the reaction Pt(CH3)3(Cp)* → Pt(CH3)2(Cp)* + CH3* on Si-terminated PtSi(011) (axes b < a < c) precovered with 3.8 CH3 per nm², 1.58 nm² cell | rev-vdW-DF2 (remark: the saddle is mainly another motion than the bond's breaking) | Pt-C distance in the transition state (breaking bond) 2.24 Å | magnitude of the transition state's imaginary frequency (rigid slab) 20 cm-1 | net Bader charge on the adsorbate in the transition state -0.57 e | zero-point correction to the forward barrier -0.05 eV